Task: estimate the PBEsol result for Cl substituting for O in Fe2OSe (Cmmm) (1 in 8).
Answer: substitution energy 2.75 eV